DFT results

DFT-r2SCAN predicts that Li2TlAgCl6 (space group R3) has a m* of holes parallel to the (001) plane of 6.3 m0 and a mh* along c of 3.6 m0. r²SCAN+U predicts that BaCoCr2O8 (space group C2/m) has a hole band mass in a direction inclined at 2° to [100] of 1.7 m0, a hole effective mass along the b axis of 3.5 m0 and a hole eff. mass (2° from ab-plane normal) of 8.2 m0. r²SCAN+rVV10 gives C8H26Br6O4S4Te (space group P-1) a hole effective mass along a direction 11° from [1−10] of 6.9 m0, a hole eff. mass (12° from ab-plane normal) of 12 m0 and a hole effective mass along a direction 17° from [110] of 34 m0. DFT-r2SCAN gives perovskite-type CuTa2O6 (space group Pmmm) a hole effective mass along a of 1.9 m0, a mh* along c of 3.6 m0 and a hole effective mass along the b axis of 7.0 m0. DFT-r2SCAN predicts that NaAcMo2O8 (space group I-4) has a m* of holes parallel to the (001) plane of 2.8 m0 and a mh* along c of 16 m0. r²SCAN+rVV10 gives K2ReBr6 (space group C2/m) a hole effective mass along the b axis of 1.3 m0 and a mh* along c of 1.4 m0. r²SCAN+rVV10 gives C18H14ClN3 (space group P-1) an effective hole mass along a direction 6 degrees from the crystallographic b axis of 2.2 m0 and a hole band mass in a direction inclined at 16° to [100] of 3.1 m0. r²SCAN+rVV10 gives K2TbYSe4 (space group P2/m) a hole effective mass along the b axis of 0.51 m0, a hole effective mass along a of 0.52 m0 and a mh* (⊥ ab plane) of 2.9 m0. r²SCAN+U gives MnGeO3 ilmenite a m* of holes parallel to the (001) plane of 10 m0 and a mh* along c of 1.6 m0. DFT-r2SCAN gives Tl2CuAsO4 (space group P2_1/c) a mh* along c of 3.1 m0 and a hole effective mass along the b axis of 12 m0. DFT-r2SCAN gives ScAl2F9 (space group P-3m1) a m* of holes parallel to the (001) plane of 3.3 m0 and a mh* along c of 3.7 m0. r²SCAN+rVV10 predicts that ZnN2F2 (space group P-3m1) has a m* of holes parallel to the (001) plane of 4.2 m0.